Computed values

theta-Al2O3 [C2/m], F on O's site next to Ga on Al's site, charge 0, spin 1/2, on the Al site with 4 O at a mean 1.77 Å and the O site with 3 Al at a mean 1.83 Å, about Cs symmetry, nucleus: O with 3 Al at 1.73 to 1.88 Å, 4.11 Å from the atom with the most spin by HSE06 (remark: this charge is never the stable one) -> principal ¹⁷O hyperfine value (smallest in size) -9.21 MHz, principal ¹⁷O hyperfine value (middle in size) -9.22 MHz, principal ¹⁷O hyperfine value (largest in size) -11.2 MHz, core-polarization part of the isotropic ¹⁷O hyperfine coupling 0.28 MHz
low quartz (SiO2), pair made of sodium in an interstitial position and gallium at the silicon position, charge +1, spin 1/2, about C1 symmetry, nucleus: O with 1 Si at 1.60 Å and 1 Ga at 1.78 Å, 2.73 Å from the atom with the most spin by HSE06 (remark: HSE06, which gave the structure, may spread the hole too far) -> principal ¹⁷O hyperfine value (smallest in size) 8.07 MHz, principal ¹⁷O hyperfine value (middle in size) 8.41 MHz, principal ¹⁷O hyperfine value (largest in size) -36.0 MHz, core-polarization part of the isotropic ¹⁷O hyperfine coupling 12.2 MHz
B1 MgO, pair made of a magnesium vacancy and gallium at the magnesium position, charge +1, spin 1, about C2v symmetry, nucleus: O with 5 Mg at 2.02 to 2.06 Å, 3.06 Å from the atom with the most spin, mean of 2 alike by HSE06 -> principal ¹⁷O hyperfine value (smallest in size) 1.93 MHz, principal ¹⁷O hyperfine value (middle in size) -3.18 MHz, principal ¹⁷O hyperfine value (largest in size) -8.77 MHz, core-polarization part of the isotropic ¹⁷O hyperfine coupling 4.25 MHz
tetragonal HfSiO4 [I41/amd], pair made of titanium at the hafnium position and nitrogen at the oxygen position, charge 0, spin 1/2, about Cs symmetry, nucleus: O with 1 Si at 1.62 Å, 1 Hf at 2.09 Å and 1 Ti at 2.26 Å, 2.75 Å from the atom with the most spin, mean of 2 alike by HSE06 -> principal ¹⁷O hyperfine value (smallest in size) -1.56 MHz, principal ¹⁷O hyperfine value (middle in size) -1.69 MHz, principal ¹⁷O hyperfine value (largest in size) -8.70 MHz, core-polarization part of the isotropic ¹⁷O hyperfine coupling 1.66 MHz
m-ZrO2, pair made of tantalum at the zirconium position and hafnium at the zirconium position, charge 0, spin 1/2, about C1 symmetry, nucleus: O with 1 Ta at 2.01 Å and 2 Zr at 2.10 to 2.16 Å, 2.01 Å from the atom with the most spin by HSE06 -> principal ¹⁷O hyperfine value (smallest in size) -0.79 MHz, principal ¹⁷O hyperfine value (middle in size) 6.04 MHz, principal ¹⁷O hyperfine value (largest in size) 8.60 MHz, core-polarization part of the isotropic ¹⁷O hyperfine coupling -0.24 MHz
HfZrO4 [Pc], Ga on Hf's site next to a vacancy of O, polar orthorhombic phase, Hf and Zr in alternate (001) planes, charge +2, spin 1/2, on the O site with 2 Hf and 1 Zr at a mean 2.11 Å, about C1 symmetry, nucleus: O with 1 Ga at 1.93 Å and 2 Zr at 2.12 to 2.25 Å, 2.64 Å from the atom with the most spin by HSE06 -> principal ¹⁷O hyperfine value (smallest in size) -0.14 MHz, principal ¹⁷O hyperfine value (middle in size) -0.63 MHz, principal ¹⁷O hyperfine value (largest in size) -21.6 MHz, core-polarization part of the isotropic ¹⁷O hyperfine coupling 5.66 MHz